Relaxed structures from a DFT study of Ge on Si's site next to P on Si's site in Si3N4 (P63/m)

They can include metastable forms and reference structures, such as a clean host or a free molecule. Learned potentials proposed many of the starting structures, and made any amorphous part.

A periodic cell (GeN96PSi70, charge +1), relaxed in HSE06:
168
Lattice="0 -13.1593 0 11.3963 -6.5797 0 -3.7988 6.5797 11.6104" pbc="T T T"
N 8.624 -15.333 0.722
Si 5.389 -14.675 0.727
Si 10.021 -14.312 0.726
N 5.191 -12.944 0.731
N 1.37 -11.183 0.722
N 8.972 -11.19 0.731
Si -0.222 -10.491 0.724
Si 7.391 -10.492 0.727
N 0.008 -8.777 0.735
N 7.58 -8.771 0.731
Si 1.586 -8.104 0.703
Si 9.186 -8.1 0.725
Si 6.218 -7.72 0.713
N 1.428 -6.387 0.73
N 8.994 -6.377 0.724
N 5.17 -4.573 0.713
Si 3.579 -3.892 0.72
N 1.025 -2.169 0.725
N 3.797 -2.18 0.728
Si 2.421 -1.144 0.723
N 4.773 -8.775 0.798
N 6.173 -6.726 2.1
N 10.376 -17.576 2.177
Si 7.818 -15.817 2.177
N 6.231 -15.115 2.177
N 10.005 -13.367 2.175
N 2.408 -13.343 2.177
Si 5.192 -12.002 2.175
Si 2.178 -11.636 2.174
Si 9.818 -11.647 2.175
N 6.581 -10.987 2.179
N 3.792 -10.902 2.164
P 3.978 -9.265 2.169
N 2.468 -8.588 2.169
N 10.037 -8.547 2.17
Si 1.389 -5.427 2.176
Si 8.966 -5.428 2.175
Si 6.004 -5.007 2.161
N 0.01 -4.391 2.176
N 2.783 -4.402 2.175
N 7.602 -4.368 2.178
Si 0.222 -2.676 2.173
N 8.625 -15.324 3.629
Si 5.389 -14.674 3.625
Si 10.026 -14.309 3.628
N 5.188 -12.944 3.621
N 1.373 -11.182 3.627
N 8.983 -11.221 3.63
Si -0.22 -10.491 3.627
Si 7.409 -10.525 3.632
N 0.011 -8.777 3.613
N 4.73 -8.807 3.555
N 7.658 -8.827 3.627
Si 1.591 -8.107 3.644
Si 9.221 -8.105 3.629
Ge 6.244 -7.706 3.615
N 1.434 -6.389 3.621
N 8.976 -6.384 3.627
N 5.174 -4.6 3.627
Si 3.586 -3.901 3.628
N 1.026 -2.173 3.625
N 3.8 -2.187 3.624
Si 2.423 -1.15 3.628
Si 5.176 -12.013 5.084
Si 2.195 -11.653 5.083
N 3.788 -10.984 5.069
N 6.573 -10.987 5.076
Si 3.981 -9.284 5.087
N 2.422 -8.556 5.085
N -1.389 -6.79 5.083
N 6.155 -6.747 5.144
Si 1.39 -5.433 5.079
Si 8.967 -5.427 5.081
Si -1.577 -5.069 5.084
Si 6.001 -5.025 5.094
N 0.011 -4.393 5.075
N 2.785 -4.407 5.08
N 7.598 -4.375 5.078
Si 0.226 -2.678 5.082
Si 7.813 -2.662 5.079
N -1.353 -1.965 5.084
N 6.227 -1.958 5.075
N 2.381 -0.209 5.08
N -1.022 2.168 5.075
N 8.616 -15.331 6.532
N 5.204 -12.957 6.531
N 1.368 -11.193 6.529
N 8.971 -11.191 6.526
Si -0.218 -10.491 6.53
Si 7.386 -10.487 6.529
N -0.001 -8.778 6.529
N 4.817 -8.769 6.512
N 7.595 -8.77 6.527
Si 1.585 -8.102 6.541
Si 9.191 -8.098 6.528
Si -1.378 -7.736 6.534
N 1.414 -6.38 6.531
N 9 -6.376 6.53
N 5.171 -4.584 6.545
Si 3.581 -3.9 6.536
N 1.026 -2.184 6.538
N 3.797 -2.188 6.529
Si 5.389 -1.522 6.531
Si 2.418 -1.155 6.532
Si 6.213 -7.732 6.556
Si 5.176 -12.009 7.982
N 3.795 -10.971 7.976
N 6.576 -10.986 7.979
Si 4.01 -9.259 7.98
N 2.429 -8.551 7.984
N -1.407 -6.785 7.982
N 6.176 -6.783 7.997
Si 1.378 -5.429 7.982
Si -1.594 -5.063 7.98
Si 6.002 -5.055 7.99
N -0.003 -4.392 7.986
N 2.776 -4.404 7.986
N 7.594 -4.388 7.986
Si 0.211 -2.68 7.985
Si 7.808 -2.673 7.983
N -1.371 -1.97 7.981
N 6.224 -1.969 7.982
N 2.38 -0.206 7.982
Si -2.424 1.152 7.982
Si 2.203 1.518 7.981
N -1.024 2.173 7.981
Si 7.381 -10.487 9.431
N 0 -8.772 9.434
N 4.818 -8.761 9.431
N 7.596 -8.773 9.438
Si 1.591 -8.101 9.436
Si -1.381 -7.734 9.432
Si 6.215 -7.733 9.442
N 1.408 -6.376 9.434
N -2.43 -4.609 9.431
N 5.167 -4.609 9.443
Si 3.584 -3.906 9.436
N 3.794 -2.191 9.437
Si -2.212 -1.519 9.424
Si 5.388 -1.521 9.433
Si 2.414 -1.157 9.427
N -2.39 0.202 9.435
N 5.2 0.202 9.433
N 1.368 1.973 9.428
Si -0.217 2.674 9.43
N -2.782 4.405 9.434
N 1.017 -2.187 9.45
Si 5.172 -12.009 10.883
N 3.792 -10.972 10.883
N 6.574 -10.987 10.884
Si 4.009 -9.255 10.884
N 2.43 -8.539 10.889
N -1.413 -6.782 10.882
N 6.195 -6.784 10.89
Si 1.379 -5.43 10.881
Si -1.601 -5.067 10.878
Si 6.009 -5.059 10.888
N -0.006 -4.395 10.898
N 2.771 -4.398 10.891
N 7.6 -4.389 10.894
Si 0.193 -2.693 10.881
Si 7.81 -2.672 10.886
N -1.37 -1.972 10.881
N 6.22 -1.974 10.886
N 2.346 -0.212 10.879
Si -2.417 1.151 10.884
Si 2.196 1.526 10.88
N -1.022 2.176 10.884

A periodic cell (GeN96PSi70, charge -1), relaxed in HSE06:
168
Lattice="0 -13.1593 0 11.3963 -6.5797 0 -3.7988 6.5797 11.6104" pbc="T T T"
N 8.614 -15.327 0.723
Si 5.394 -14.673 0.726
Si 10.019 -14.31 0.718
N 5.186 -12.958 0.721
N 1.369 -11.193 0.722
N 8.983 -11.178 0.728
Si -0.213 -10.483 0.716
Si 7.389 -10.483 0.747
N -0.003 -8.772 0.705
N 4.826 -8.753 0.733
N 7.623 -8.77 0.735
Si 1.588 -8.103 0.712
N 1.407 -6.379 0.715
N 8.987 -6.351 0.74
N 5.168 -4.608 0.723
Si 3.586 -3.91 0.723
N 1.086 -2.227 0.698
N 3.813 -2.197 0.727
Si 2.44 -1.155 0.718
Si 9.205 -8.073 0.806
Si 6.237 -7.733 0.754
Si 0.278 -2.714 2.149
N 10.365 -17.54 2.164
Si 7.802 -15.812 2.177
N 6.229 -15.103 2.179
N 2.384 -13.368 2.172
N 9.995 -13.368 2.169
Si 5.18 -12.003 2.177
Si 2.208 -11.638 2.177
Si 9.792 -11.644 2.187
N 3.795 -10.964 2.171
N 6.592 -11.035 2.17
Si 4.003 -9.242 2.186
N 2.405 -8.559 2.162
N 10.185 -8.395 2.202
N 6.18 -6.778 2.185
Si 1.379 -5.44 2.17
Si 8.942 -5.378 2.168
Si 5.988 -5.073 2.182
N -0.004 -4.404 2.162
N 2.781 -4.42 2.171
N 7.569 -4.361 2.181
N 8.609 -15.316 3.628
Si 5.39 -14.667 3.632
Si 10.016 -14.306 3.625
N 5.167 -12.958 3.626
N 1.378 -11.169 3.624
N 8.962 -11.225 3.627
Si -0.214 -10.483 3.62
Si 7.387 -10.432 3.631
N -0.007 -8.769 3.62
N 7.516 -8.817 3.646
N 4.738 -8.699 3.631
Si 1.586 -8.109 3.622
Si 6.262 -7.787 3.635
N 1.411 -6.383 3.625
N 9 -6.329 3.623
N 5.158 -4.603 3.628
Si 3.577 -3.906 3.628
N 1.132 -2.297 3.608
N 3.814 -2.197 3.629
Si 2.441 -1.158 3.622
P -0.996 -0.752 3.586
N -1.17 -1.828 4.941
Si 5.169 -12.014 5.082
Si 2.2 -11.643 5.075
N 6.589 -11.063 5.083
N 3.788 -10.97 5.085
Si 3.99 -9.248 5.068
N 2.394 -8.565 5.086
N -1.404 -6.787 5.083
N 6.169 -6.774 5.08
Si 1.384 -5.446 5.083
Si 8.943 -5.361 5.07
Si -1.602 -5.062 5.065
Si 5.987 -5.069 5.075
N 0.002 -4.41 5.09
N 2.78 -4.417 5.085
N 7.565 -4.352 5.058
Si 0.302 -2.723 5.074
Si 7.796 -2.646 5.077
N 6.224 -1.938 5.088
N 2.374 -0.215 5.077
N -1.027 2.206 5.077
Ge 9.195 -8.102 6.414
N 8.608 -15.323 6.532
N 5.17 -12.961 6.543
N 1.362 -11.2 6.532
N 8.984 -11.161 6.525
Si -0.217 -10.483 6.532
Si 7.364 -10.516 6.513
N -0.009 -8.771 6.545
N 7.531 -8.81 6.535
N 4.788 -8.75 6.528
Si 1.583 -8.108 6.537
Si -1.383 -7.729 6.532
Si 6.192 -7.732 6.51
N 1.416 -6.385 6.538
N 8.976 -6.294 6.508
N 5.17 -4.602 6.535
Si 3.585 -3.909 6.537
N 1.077 -2.229 6.546
N 3.807 -2.198 6.534
Si 5.387 -1.514 6.546
Si 2.433 -1.157 6.536
Si 5.167 -12.015 7.99
N 3.792 -10.969 7.991
N 6.579 -11.013 7.984
Si 4.004 -9.255 7.98
N 2.417 -8.557 7.99
N -1.412 -6.777 7.98
N 6.182 -6.783 7.975
Si 1.388 -5.434 7.987
Si 6.004 -5.06 7.981
Si -1.585 -5.049 7.977
N 0.012 -4.397 7.988
N 2.788 -4.416 7.991
N 7.589 -4.373 7.987
Si 0.238 -2.685 7.991
Si 7.802 -2.663 7.985
N -1.329 -1.971 7.992
N 6.224 -1.956 8.001
N 2.387 -0.209 7.988
Si -2.428 1.17 7.98
Si 2.203 1.515 7.983
N -1.022 2.184 7.987
Si 7.386 -10.489 9.424
N -0.003 -8.77 9.441
N 4.82 -8.755 9.43
N 7.605 -8.773 9.423
Si 1.589 -8.099 9.439
Si -1.381 -7.727 9.431
Si 6.224 -7.732 9.422
N 1.412 -6.377 9.439
N -2.423 -4.608 9.431
N 5.175 -4.607 9.437
Si 3.59 -3.908 9.444
N 1.039 -2.185 9.445
N 3.807 -2.196 9.441
Si -2.196 -1.522 9.415
Si 2.43 -1.154 9.446
N -2.395 0.205 9.421
N 5.196 0.201 9.447
N 1.371 1.966 9.436
Si -0.211 2.674 9.435
N -2.781 4.414 9.43
Si 5.396 -1.52 9.469
Si 5.173 -12.005 10.89
N 3.796 -10.962 10.886
N 6.578 -10.986 10.877
Si 4.012 -9.251 10.882
N 2.43 -8.545 10.886
N -1.406 -6.78 10.882
N 6.19 -6.782 10.878
Si 1.382 -5.423 10.89
Si -1.588 -5.055 10.883
Si 6.01 -5.056 10.887
N 0.002 -4.383 10.884
N 2.787 -4.408 10.894
N 7.601 -4.385 10.875
Si 0.222 -2.669 10.894
Si 7.815 -2.67 10.884
N -1.366 -1.965 10.876
N 6.238 -1.948 10.929
N 2.397 -0.208 10.895
Si -2.42 1.15 10.876
Si 2.208 1.514 10.89
N -1.015 2.165 10.881

A periodic cell (GeN96PSi70, charge +1), relaxed in DD-r2SCAN (24.8% exact exchange):
168
Lattice="0 -13.1054 0 11.3496 -6.5527 0 -3.7832 6.5527 11.5686" pbc="T T T"
N 8.585 -15.272 0.72
Si 5.365 -14.612 0.724
Si 9.977 -14.255 0.724
N 5.169 -12.889 0.728
N 1.366 -11.138 0.72
N 8.936 -11.145 0.729
Si -0.22 -10.449 0.721
Si 7.362 -10.449 0.724
N 0.007 -8.741 0.733
N 7.548 -8.735 0.729
Si 1.577 -8.068 0.701
Si 9.146 -8.064 0.723
Si 6.19 -7.691 0.712
N 1.42 -6.358 0.728
N 8.956 -6.349 0.722
N 5.149 -4.557 0.711
Si 3.566 -3.877 0.718
N 1.017 -2.161 0.723
N 3.78 -2.171 0.725
Si 2.408 -1.142 0.72
N 4.751 -8.741 0.796
N 6.146 -6.702 2.095
N 10.334 -17.502 2.169
Si 7.782 -15.752 2.17
N 6.202 -15.052 2.169
N 2.397 -13.291 2.169
N 9.962 -13.315 2.167
Si 5.171 -11.951 2.168
Si 2.169 -11.591 2.166
Si 9.777 -11.601 2.168
N 3.776 -10.858 2.157
N 6.554 -10.94 2.172
P 3.958 -9.227 2.162
N 2.455 -8.552 2.161
N 9.992 -8.511 2.162
Si 1.384 -5.403 2.168
Si 8.929 -5.403 2.167
Si 5.979 -4.991 2.154
N 0.008 -4.373 2.169
N 2.773 -4.383 2.167
N 7.569 -4.351 2.17
Si 0.217 -2.664 2.166
N 4.708 -8.771 3.542
N 8.587 -15.263 3.616
Si 5.365 -14.611 3.613
Si 9.982 -14.253 3.615
N 5.166 -12.889 3.608
N 8.946 -11.176 3.617
N 1.368 -11.138 3.614
Si 7.379 -10.481 3.619
Si -0.218 -10.448 3.614
N 7.624 -8.79 3.614
N 0.01 -8.741 3.6
Si 1.582 -8.071 3.632
Si 9.18 -8.069 3.616
Ge 6.215 -7.678 3.602
N 1.427 -6.36 3.608
N 8.938 -6.355 3.614
N 5.153 -4.582 3.615
Si 3.573 -3.886 3.615
N 1.018 -2.165 3.612
N 3.784 -2.178 3.612
Si 2.41 -1.147 3.615
Si 5.155 -11.962 5.065
Si 2.186 -11.607 5.065
N 3.772 -10.939 5.05
N 6.546 -10.94 5.058
Si 3.961 -9.245 5.069
N 2.409 -8.52 5.066
N -1.385 -6.765 5.064
N 6.129 -6.723 5.124
Si 1.385 -5.408 5.061
Si 8.931 -5.402 5.062
Si -1.572 -5.051 5.065
Si 5.976 -5.008 5.075
N 0.01 -4.375 5.057
N 2.774 -4.387 5.061
N 7.565 -4.358 5.06
Si 0.22 -2.666 5.063
Si 7.777 -2.651 5.061
N -1.351 -1.956 5.066
N 6.198 -1.949 5.057
N 2.37 -0.21 5.061
N -1.017 2.16 5.057
N 8.577 -15.269 6.509
N 5.181 -12.902 6.507
N 1.363 -11.148 6.505
N 8.935 -11.147 6.503
Si -0.215 -10.449 6.507
Si 7.357 -10.445 6.506
N -0.002 -8.742 6.505
N 4.794 -8.734 6.489
N 7.563 -8.734 6.503
Si 1.576 -8.066 6.518
Si 9.151 -8.063 6.505
Si -1.375 -7.706 6.511
Si 6.184 -7.703 6.531
N 1.406 -6.351 6.507
N 8.962 -6.347 6.507
N 5.15 -4.567 6.521
Si 3.568 -3.885 6.513
N 1.018 -2.176 6.515
N 3.78 -2.179 6.506
Si 5.365 -1.513 6.508
Si 2.405 -1.152 6.509
N 3.778 -10.926 7.947
Si 5.155 -11.958 7.953
N 6.55 -10.94 7.95
Si 3.99 -9.221 7.952
N 2.415 -8.515 7.955
N -1.403 -6.76 7.954
N 6.15 -6.758 7.968
Si 1.373 -5.405 7.953
Si -1.588 -5.045 7.951
Si 5.977 -5.038 7.961
N -0.004 -4.374 7.957
N 2.765 -4.385 7.957
N 7.562 -4.37 7.958
Si 0.206 -2.669 7.956
Si 7.772 -2.662 7.954
N -1.368 -1.961 7.953
N 6.195 -1.959 7.954
N 2.37 -0.208 7.954
Si -2.413 1.15 7.954
Si 2.194 1.509 7.952
N -1.019 2.165 7.952
Si 7.352 -10.445 9.397
N -0.002 -8.736 9.4
N 4.795 -8.726 9.398
N 7.564 -8.737 9.404
Si 1.582 -8.065 9.402
Si -1.379 -7.705 9.398
Si 6.186 -7.704 9.408
N 1.4 -6.348 9.4
N -2.419 -4.591 9.397
N 5.147 -4.592 9.409
Si 3.571 -3.891 9.402
N 1.01 -2.179 9.416
N 3.778 -2.183 9.403
Si -2.205 -1.51 9.39
Si 5.364 -1.512 9.399
Si 2.401 -1.154 9.393
N -2.382 0.204 9.401
N 5.177 0.204 9.4
N 1.363 1.963 9.394
Si -0.214 2.663 9.396
N -2.774 4.386 9.401
Si 5.151 -11.958 10.844
N 3.775 -10.927 10.844
N 6.548 -10.941 10.845
Si 3.989 -9.217 10.845
N 2.416 -8.503 10.849
N -1.408 -6.757 10.843
Si 1.374 -5.406 10.842
Si -1.594 -5.049 10.839
Si 5.984 -5.041 10.849
Si 0.188 -2.682 10.841
Si 7.774 -2.661 10.847
N -1.368 -1.963 10.842
N 6.191 -1.964 10.847
N 2.336 -0.214 10.841
Si -2.407 1.149 10.845
Si 2.187 1.517 10.841
N -1.017 2.169 10.845
N 6.168 -6.759 10.851
N -0.008 -4.377 10.859
N 2.76 -4.379 10.852
N 7.568 -4.371 10.855

A periodic cell (GeN96PSi70, charge -1), relaxed in DD-r2SCAN (24.8% exact exchange):
168
Lattice="0 -13.1054 0 11.3496 -6.5527 0 -3.7832 6.5527 11.5686" pbc="T T T"
N 8.579 -15.266 0.719
Si 5.372 -14.611 0.723
Si 9.978 -14.254 0.715
N 5.167 -12.903 0.717
N 1.367 -11.149 0.719
N 8.951 -11.134 0.723
Si -0.207 -10.442 0.713
Si 7.364 -10.441 0.743
N -0.001 -8.736 0.702
N 4.805 -8.719 0.728
N 7.593 -8.735 0.731
Si 1.582 -8.068 0.708
Si 6.211 -7.704 0.749
N 1.404 -6.352 0.711
N 8.953 -6.323 0.737
N 5.152 -4.591 0.719
Si 3.576 -3.895 0.719
N 1.08 -2.218 0.696
N 3.798 -2.189 0.723
Si 2.429 -1.153 0.715
Si 9.167 -8.038 0.803
Si 0.277 -2.705 2.141
N 10.326 -17.467 2.155
Si 7.769 -15.747 2.168
N 6.203 -15.041 2.17
N 2.376 -13.317 2.164
N 9.956 -13.316 2.16
Si 5.163 -11.953 2.168
Si 2.202 -11.593 2.168
Si 9.755 -11.599 2.178
N 6.57 -10.988 2.161
N 3.782 -10.92 2.162
Si 3.987 -9.204 2.177
N 2.396 -8.523 2.152
N 10.141 -8.363 2.195
N 6.157 -6.752 2.175
Si 1.379 -5.417 2.161
Si 8.908 -5.354 2.159
Si 5.966 -5.055 2.173
N -0.001 -4.388 2.153
N 2.774 -4.401 2.162
N 7.54 -4.343 2.172
N 8.573 -15.255 3.614
Si 5.369 -14.605 3.618
Si 9.975 -14.25 3.611
N 5.149 -12.903 3.612
N 8.931 -11.18 3.613
N 1.376 -11.124 3.61
Si -0.208 -10.44 3.606
Si 7.363 -10.391 3.617
N 7.486 -8.781 3.631
N -0.006 -8.733 3.606
N 4.721 -8.665 3.617
Si 1.581 -8.075 3.608
Si 6.238 -7.755 3.62
N 1.408 -6.356 3.611
N 8.963 -6.3 3.609
N 5.141 -4.586 3.613
Si 3.568 -3.892 3.613
N 1.128 -2.293 3.594
N 3.801 -2.188 3.615
Si 2.43 -1.157 3.608
P -1.001 -0.752 3.573
N -1.168 -1.824 4.923
Si 3.974 -9.21 5.048
Si -1.592 -5.044 5.046
N 7.536 -4.334 5.04
Si 5.152 -11.963 5.062
Si 2.194 -11.598 5.055
N 6.566 -11.015 5.064
N 3.775 -10.926 5.066
N 2.385 -8.53 5.066
N -1.396 -6.762 5.063
N 6.146 -6.749 5.061
Si 1.383 -5.423 5.063
Si 8.909 -5.338 5.051
Si 5.966 -5.051 5.056
N 0.005 -4.394 5.07
N 2.773 -4.399 5.066
Si 0.3 -2.714 5.054
Si 7.763 -2.634 5.058
N 6.198 -1.93 5.069
N 2.367 -0.217 5.057
N -1.02 2.198 5.057
Ge 9.158 -8.067 6.389
N 8.572 -15.262 6.508
N 5.151 -12.906 6.518
N 1.36 -11.156 6.506
N 8.952 -11.118 6.501
Si 7.339 -10.473 6.489
Si -0.211 -10.441 6.507
N 7.503 -8.774 6.51
N -0.006 -8.736 6.519
N 4.769 -8.716 6.503
Si 1.577 -8.073 6.512
Si -1.377 -7.7 6.507
Si 6.168 -7.703 6.485
N 1.413 -6.357 6.513
N 8.943 -6.267 6.484
N 5.153 -4.584 6.51
Si 3.576 -3.895 6.512
N 1.071 -2.221 6.52
N 3.792 -2.19 6.509
Si 5.366 -1.506 6.521
Si 2.423 -1.155 6.511
N 6.159 -6.759 7.945
Si -1.575 -5.032 7.947
Si -2.414 1.166 7.949
Si 5.15 -11.964 7.96
N 6.556 -10.967 7.954
N 3.778 -10.925 7.96
Si 3.987 -9.217 7.95
N 2.407 -8.522 7.959
N -1.404 -6.752 7.951
Si 1.386 -5.41 7.957
Si 5.983 -5.043 7.951
N 0.013 -4.379 7.958
N 2.781 -4.397 7.961
N 7.561 -4.356 7.957
Si 0.236 -2.674 7.96
Si 7.77 -2.652 7.955
N -1.325 -1.963 7.96
N 6.198 -1.948 7.971
N 2.38 -0.211 7.957
Si 2.197 1.506 7.953
N -1.014 2.175 7.956
Si 7.36 -10.447 9.389
N -0.001 -8.735 9.405
N 4.8 -8.721 9.395
N 7.575 -8.738 9.387
Si 1.583 -8.065 9.404
Si -1.375 -7.698 9.397
Si 6.198 -7.703 9.387
N 1.408 -6.349 9.404
N -2.409 -4.591 9.396
N 5.158 -4.59 9.401
Si 3.58 -3.894 9.409
N 1.034 -2.178 9.408
N 3.793 -2.187 9.406
Si -2.186 -1.514 9.379
Si 5.374 -1.512 9.434
Si 2.42 -1.153 9.41
N -2.383 0.205 9.386
N 5.177 0.202 9.411
N 1.369 1.956 9.4
Si -0.206 2.662 9.4
N -2.77 4.394 9.395
Si 5.156 -11.954 10.85
N 3.783 -10.918 10.846
N 6.555 -10.94 10.837
Si 3.995 -9.213 10.842
N 2.42 -8.51 10.846
N -1.399 -6.755 10.842
N 6.167 -6.758 10.837
Si 1.38 -5.399 10.85
Si -1.579 -5.038 10.843
Si 5.988 -5.039 10.847
N 0.004 -4.366 10.844
N 7.572 -4.368 10.834
Si 7.782 -2.66 10.844
N -1.361 -1.957 10.835
Si -2.406 1.147 10.835
Si 2.202 1.505 10.849
N -1.007 2.157 10.84
N 2.779 -4.389 10.853
Si 0.22 -2.658 10.852
N 6.212 -1.94 10.889
N 2.389 -0.21 10.854
